Calculated properties

Calculations on BaO:Mg (rock salt, 1 Mg_Ba in 16 f.u.) (stress-free, space group R3m) with r²SCAN+rVV10 (remark: not checked against measurements) yield a mean bond length of Ba of 2.741 Å, a shortest bond of Ba of 2.528 Å, an effective coordination number of Ba of 5.8, a largest displacement of Ba from its ideal site of 0.18 Å, a mean bond length of Mg of 1.966 Å and a shortest bond of Mg of 1.966 Å.
With PBEsol, we obtain for the band of the antisymmetric Al-N stretch of N bonded to three Al and Si (mixed with the Si-C stretch of CH3 bonded to Al and Si; the lower in wavenumber of 2 such; one mode per cell) at the reacting site after the step SiMe3(NMe2) → SiMe3* + NMe2* on AlN(10-10) (bare) (0.9 nm² cell) (remark: not checked against measurements; the product may have lower forms; rough, from few k-points) an infrared intensity (per cell, summed over both in-plane directions) of 270 km/mol.
Calculations on the reaction HI* + Cl* → HCl* + I* on Ir(111) precovered with 7.8 Cl per nm² (1.03 nm² cell) with optB88-vdW//rev-vdW-DF2 (remark: not checked against measurements; the layer rearranges into a higher form than its reference, and a lower one may exist; the search may have missed a lower arrangement of the layer) yield a reaction energy (each species adsorbed separately) of -0.74 eV.
With RPBE, we obtain for In GB diffusion in bcc Mo (along the Σ3(112)[1-10] STGB) (remark: the same calculation in r2SCAN missed its lab check) an energy of the substitutional In above the most stable state of In there of 0.00 eV and an energy of the pair of substitutional In and a vacancy on Mo sites above the most stable state of In there of 1.93 eV.
Calculations on GaSb in F-43m (in shear on (110) along [001], other stresses relaxed) with r2SCAN yield a strain energy (at 21% shear strain) of 165.5 meV/atom, a strain energy (at 24.5% shear strain) of 222.2 meV/atom, a strain energy (at 28% shear strain) of 285.2 meV/atom, a strain energy (at 29.5% shear strain) of 313.6 meV/atom and a strain energy (at 31.5% shear strain) of 354.3 meV/atom.
Calculations on defect complex of an oxygen vacancy and an added hydrogen atom near the a-ZrO2/a-Al2O3 heterointerface (0.6 Å into the amorphous ZrO2 from interface 1) with TASK (remark: one site in one model; a metastable level in HSE06; the glass itself may hold the carrier; the passivant doesn't stay bonded at the defect; a nearby site is lower; a lower state of another sort isn't counted; includes a wider rearrangement of the stack; its depth differs with its charge; the same calculation in HSE06 missed its lab check) yield a transition level above valence band of amorphous ZrO2 (+2/+1) of 0.96 eV.
With r2SCAN, we obtain for an O atom (bonded to 2 Ga and 1 Zn; 3.20 Å from the defect) at interstitial H (charge -1; as a hydroxyl; nearest metals Zn at 2.3 Å, Ga at 2.5 Å, Ga at 3.1 Å, Zn at 3.4 Å and Ga at 3.4 Å) in Ga-Zn-O in the amorphous phase (Ga:Zn at. ratio 2:1) (remark: not checked against measurements; a learned potential made the glass; metals trap two of the electrons; without the cell's charged background, about 0.2 eV higher per unit of positive charge; with the core hole its sign may differ) an initial-state O 1s binding-energy shift (relative to its element's mean in the defect-free film) of -0.37 eV and an initial-state O 1s binding-energy shift (relative to the same atom without the defect) of -0.34 eV.
Calculations on cleavage fracture on a (111) plane decorated with P_Si substitutional defects in cubic Si (elemental silicon) in Fd-3m (3.9 P per nm² or 1 per 2 primitive cells of the plane, neutral cell, cut between atomic planes 2.36 Å apart) with PBEsol on rescaled r²SCAN geometries (remark: not checked against measurements) yield a change in the rigid work of separation per P atom (from the pure crystal's) of -1.39 eV, a peak traction (in rigid separation, estimated at r2SCAN's peak opening) of 17.5 GPa and a relative change in the peak traction (from the pure crystal's, estimated at r2SCAN's peak opening) of -18.2 %.
Calculations on Pca2₁ ZrO2 with 6.25% Mg on cation sites, compensated by vacancies on 3.12% of O sites ((001) film at +2% biaxial strain, one quasi-random Zr30Mg2O62 cell, uniform polarization reversal through the tetragonal structure) with PBEsol (remark: the same calculation in r2SCAN+rVV10 missed its lab check; the tetragonal structure is distorted; real films switch at far lower fields) yield an intrinsic coercive field from the path's steepest slope (forward) of 6.1 MV/cm and an intrinsic coercive field from the path's steepest slope (backward) of 6.9 MV/cm.
Calculations on a single Re adatom on free-standing graphene with a divacancy whose reconstruction gives three five-membered and three seven-membered rings with HSE06+rVV10 on r²SCAN+rVV10 geometries (remark: the same calculation in r2SCAN+rVV10 missed its lab check) yield a binding energy (at its deepest site, against the free atom, positive if bound) of 1.66 eV, an energy relative to the free atom (at the transition state for passing through) of 0.11 eV, an energy relative to an adatom on the pristine sheet (at its deepest site) of -1.65 eV and an energy relative to an adatom on the pristine sheet (at the transition state for passing through) of 0.11 eV.
Calculations on 2H-WSe2 (P63/mmc) with F on 2.08% of the Se sites (6.7×10²⁰ cm⁻³) (bulk layered crystal, periodic array of neutral dopants, at the undoped r2SCAN+rVV10 lattice, site symmetry m, no spin-orbit coupling) with TASK on r²SCAN+rVV10 geometries (remark: not checked against measurements; another form is close in energy, and other methods may prefer it) yield a shift on doping of the lowest level into which the conduction band edge splits (majority spin) of -0.003 eV, a spectral weight of the lowest level into which the conduction band edge splits (majority spin) of 75 %, a shift on doping of the second-lowest level into which the conduction band edge splits (majority spin) of 0.111 eV and a spectral weight of the second-lowest level into which the conduction band edge splits (majority spin) of 15 %.
Calculations on an O atom (neighbours Zn at 2.05 Å (which has 5 O), In at 2.13 Å (6 O), In at 2.15 Å (6 O), In at 2.17 Å (6 O)) in amorphous In-Zn oxide (In:Zn = 2:1) (defect-free, quenched sample 3, 1 eV broadening, energy scale calibrated to ZnO's measured peak) with LAK with a full core hole on r²SCAN geometries (remark: not checked against measurements; a learned potential made the glass) yield a peak cross-section of the O K-edge absorption (1st of 2 peaks) of 0.84 Mb and a peak cross-section of the O K-edge absorption (2nd of 2 peaks) of 0.79 Mb.
Calculations on an added F atom (bonded to 1 Si at 1.59 Å; 0.8 Å into the amorphous SiO2 from the Si/SiO2 interface at the channel's upper face) at a Si dangling bond (backed by two Si and one O) with added F (charge 0; 0.2 Å into the amorphous SiO2 from the Si/SiO2 interface at the channel's upper face) in a stack of HfO2/SiO2/Si(001) structure with nitridation of the SiO2 layer with HSE06 ΔSCF (remark: atoms' shifts narrowly missed their lab check; one small model of the interface) yield a core-level F 1s binding energy (from the valence band maximum of Si, calibrated to one measured line) of 685.13 eV.
With ωB97X-D3(BJ), we obtain for gaseous LaCl3(CO)⁻ (doublet, anion of: carbonyltrichlorolanthanum) a highest Hirshfeld spin population on one Cl atom of 0.02 and a Hirshfeld spin population on the carbonyl ligand of 0.68.
With r2SCAN, we obtain for an O atom (bonded to 2 In and 2 Zn; 3.98 Å from the defect) at an O vacancy with one H 2.5 Å away (charge -1; as H on metal; the missing O was bonded to 2 In, 1 Ga and 1 Zn; the metals nearest to the vacant site are In at 1.8 Å, In at 1.9 Å, In at 2.7 Å, In at 3.3 Å and Ga at 3.6 Å) in amorphous In-Ga-Zn oxide (In:Ga:Zn = 5:1:3) (remark: such values missed their lab check; a learned potential made the glass; it may ionize in a larger cell; metals trap two of the electrons, and in HSE06 such forms are almost never as stable as charge +1) a quadrupole coupling C_Q of ¹⁷O of -1.91 MHz and a field-gradient asymmetry η of 0.66.
Calculations on an O atom (bonded to 2 In and 2 Zn; 3.64 Å from the defect) at interstitial H (charge -1; as H on metal; nearest metals Zn at 1.6 Å, Zn at 1.7 Å, In at 2.8 Å, Zn at 2.8 Å and Zn at 3.3 Å) in In-Zn-O in the amorphous phase (In:Zn at. ratio 1:2) with HSE06 on r²SCAN geometries (remark: such values missed their lab check; a learned potential made the glass; usually not the lowest form at this charge) yield a quadrupole coupling C_Q of ¹⁷O of -1.79 MHz.